Simulation summary

We ran HSE06 + transition-state theory with r²SCAN prefactors on H interstitial in amorphous In-Ga-Zn-O (In:Ga:Zn = 1:1:4) (S4 (156-atom structural model)) (remark: a learned potential made the glass; the activation energy is too high, to judge by measurements) and found that its trap-limited defect diffusivity at 100 °C as log10(D in cm²/s), EF at the CBM, trapping in charge state -1 is -14.5, its trap-limited defect diffusivity at 200 °C as log10(D in cm²/s), EF at the CBM, trapping in charge state -1 is -11.9 and its trap-limited defect diffusivity at 300 °C as log10(D in cm²/s), EF at the CBM, trapping in charge state -1 is -10.2.
We ran r²SCAN+rVV10 on the reaction N-H* + SiH2(NEt2)2 → N-SiH2(NEt2)* + HNEt2 (first ligand exchange) on Si(100)-2×1 slab with one NH2 on every dimer atom on one side of the row and one H on every dimer atom on the other (1.18 nm² supercell) (remark: not checked against measurements) and found that its adsorption energy E_ads of the reactant (negative = exothermic) is -0.68 eV, its reaction energy with reactants and products at infinite separation is 0.22 eV and its net energy change from isolated reactants to isolated products at the most favorable site examined is -0.52 eV.
We ran HSE06 on Cl on C's site in 3C-SiC (F-43m) (net spin 0 μB at charge +3 and 1 μB at charge +2) (remark: such energies were too low in their lab check) and found that its Eem^vert (e⁻ capture, initial q = +3) is 0.66 eV, its vertical electron photoionization energy of the defect in charge state +2 is 0.93 eV, its vertical PL energy, valence band hole captured by the defect at q = +2 is 1.30 eV and its vertical photoionisation energy for hole release from charge state +3 is 1.56 eV.
When initially unpassivated ruthenium (10-10) surface with fluorine adsorbed to an areal density of 6.5 atoms/nm² (0.92 nm² surface cell) is calculated with r²SCAN+rVV10 (remark: its electronic state is in doubt; r2SCAN+rVV10's magnetism here may be an artefact), the broken back-bond count per simulation cell is 0.
We ran rev-vdW-DF2 on the reaction W((CH3)3CN)2(N(CH3)2)2* → W((CH3)3CN)(N(CH3)2)2* + (CH3)3CN* on W(110) and found that its W-N separation at the saddle point for the dissociating bond is 3.58 Å, its ν‡ (magnitude of the imaginary frequency, fixed slab) is 66 cm-1, its net QTAIM charge on the adsorbate in the transition state is -1.32 e and its zero-point energy correction to the forward activation energy is 0.00 eV.
We ran B3LYP-D4/C-PCM on the aqueous cleavage of the Si-Si bond of SiH2-SiH2 in the ring SiH2(SiH2)5 (a cluster model of amorphous silicon) by HF (with 3 extra explicit water molecules and 1 M etchant, via an associative route) (remark: this method missed its lab check) and found that its free energy difference at 25 °C between the two points that fix the ωB97M-V barrier (upper minus lower) is 120.1 kJ mol⁻¹.
When the reaction O-InMe(dmp)* + H2O → O-In(OH)(dmp)* + CH4 (co-reactant's ligand exchange; following O-H* + InMe2(dmp) → O-InMe(dmp)* + CH4; the grafted In is bonded to two OH of the surface; dmp = 3-dimethylaminopropyl) on hydroxyl-covered β-Ga2O3(010) surface bearing 5.8 terminal and 5.8 bridging OH groups nm⁻² (1.37 nm² surface cell) is calculated with r²SCAN+rVV10 (remark: this method missed its lab check on barriers; a higher saddle may lie on the way; the barrier may be largely the molecule's release from another site), the Ea from the adsorbed state is 1.37 eV, the apparent activation energy (TS relative to the separated reactants) is 0.46 eV and the reverse barrier height with respect to the products in their adsorbed state is 1.51 eV.
We ran HSE06 on r²SCAN geometries on an H atom (neighbours Ga at 1.67 Å (which has 3 O), Ga at 1.74 Å (3 O); nearest O at 2.77 and 2.81 Å) at an O vacancy holding one H (charge +1; as H on metal; the missing O was bonded to 3 Ga; nearest metals Ga at 1.8 Å, Ga at 1.8 Å, Ga at 3.3 Å, Ga at 3.4 Å and Ga at 3.4 Å) in amorphous In-Ga-Zn oxide (In:Ga:Zn = 1:3:2) (remark: such values missed their lab check, which had only other elements; a learned potential made the glass) and found that its ²H QCC (C_Q) is 0.091 MHz and its ηQ is 0.13.
We ran PBEsol at r²SCAN's lattice on N at the O position next to Ca at the Hf position in m-hafnium dioxide (charge +3, at a 3-fold site of O, C1 symmetry, local vibrational mode: the 2nd highest of 2) (remark: its lab check passed, but had no case like this; the structure may be metastable in r2SCAN; may lie within the host's longitudinal optical band) and found that its harmonic wavenumber for a supercell of 96 lattice sites with single-k-point sampling is 852 cm-1.
We ran r²SCAN+rVV10 on the band of the O-H stretch of hydrogen-bonded OH bonded to Si (one mode per cell) at the reacting site after the step O-H* + HfCp2Cl2 → O-Hf(C5H5)2Cl* + HCl on α-cristobalite SiO2(101) with a single-silanol density of 4.9 nm⁻² (cell area 1.6 nm²) (remark: the product may have lower forms) and found that its average bond length for the stretching mode is 0.973 Å, its Cartesian interatomic force constant along the bond is 43.5 eV/Å² and its dHB(H···Cl) is 2.21 Å.
We ran HSE06 on interstitial H near the interface of HfO2/SiO2 on Si(001) (model 2) (0.6 Å into the Si from interface 4, the lower (001) face of Si against SiO2, bonded to 1 O at charge +1, bonded to 1 Hf + 1 Si at charge -1) (remark: one site in one model) and found that its total spin magnetisation in charge state 0 is 1 μ_B, its closest-neighbor bond length of the H atom, to Si, charge state 0 is 1.568 Å, its Q(H) from IAO analysis, charge state 0 is -0.08 e and its largest Hirshfeld-projected spin on any one atom, an Si atom, charge state 0 is 0.18 μ_B.
When Pt diffusion via vacancies in Zr (zirconium) (P63/mmc) (substituting for Zr, as a complex with a vacant Zr site) is calculated with PBEsol on r²SCAN geometries (remark: not checked against measurements), the migration energy in the (001) plane is 1.01 eV, the Em (3D), upper bound is 1.01 eV, the maximum saddle-point energy of the dopant-moving jumps, with the lowest dopant–vacancy pair as zero is 1.02 eV and the solute–vacancy binding energy (positive = attractive) is 0.18 eV.
We ran ωB97M-V/SMD//B3LYP-D4 on Si–N bond scission by aqueous HF/H3PO4 in the SiN_x model cluster Si(NH2)F2-NHSiH3 (with 3 extra water molecules treated explicitly, 1 mol L⁻¹ preassembled etchant, via an associative pathway) (remark: this method missed its lab check; probably overstates the barrier, as another protonated group would leave first; ωB97M-V's Si-N barriers are far below those from measured etch rates) and found that its electronic part (gas phase) of the Gibbs activation barrier at 25 °C is 118.4 kJ mol⁻¹, its continuum solvation contribution to the Gibbs energy of activation at 25 °C is -25.7 kJ mol⁻¹, its zero-point energy contribution to the Gibbs free energy of activation at 25 °C is -3.8 kJ mol⁻¹, its ΔH‡_thermal (25 °C, excl. ZPE) is 0.6 kJ mol⁻¹ and its entropic contribution (−TΔS‡) to the Gibbs free energy of activation at 25 °C is -3.0 kJ mol⁻¹.
We ran ωB97M-V//r²SCAN+rVV10 on the ligand transfer F* + SiBr4 → Br* + SiFBr3, which hands Br to a top Al atom (originally bonded to 2 O and 2 F) on fluorinated α-Al2O3(0001), with 10.2 F per nm² (1.37 nm² cell) (remark: r2SCAN+rVV10 missed its lab check on barriers; the starting site has a lower form) and found that its Ea from the adsorbed state is 0.57 eV, its energy of the transition state relative to the isolated reactants is 0.14 eV, its energy barrier of the back reaction from the adsorbed products is 1.08 eV and its overall activation energy with desorption included, taken as the largest climb from any state to a later one is 0.57 eV.
We ran PBEsol ΔSCF on r²SCAN+rVV10 geometries on a C atom (in C2H6NSi; bonded to 3 H and N; one of 2 alike) of reacted SiH3(NMe2) (split into C2H6NSi (on Mo) and 3 × H (on Mo)) on clean Mo(110) (adsorbate coverage of 0.89 per nm²) (remark: not checked against measurements; other products may be lower; the hole is probably overscreened in this small cell; a charge-transfer final state, so the main line may lie higher) and found that its core-level C 1s binding-energy shift (relative to C bonded to 3 H and N in gaseous SiH3(NMe2), after adding the adsorbate-free surface's work function) is -1.06 eV.
When SiC* → C* + Si* on Al/Co-terminated CoAl(110) is calculated with harmonic transition-state theory on optB88-vdW//rev-vdW-DF2 (remark: the same calculation in rev-vdW-DF2 missed its lab check on barriers), the log10 kb (s⁻¹ per site, unit coverages) at 300 °C is 3.4.